W<sub>3</sub>NbC<sub>3</sub> (space group Cm) by DFT (PBEsol) -> volume per atom 11.3 Å^3/atom
Cs5AgSe2S (space group Cm) by DFT (PBEsol) (remark: doubtful: it includes the strain energy of another functional's geometry) -> ΔE<sub>f</sub> -0.85 eV per atom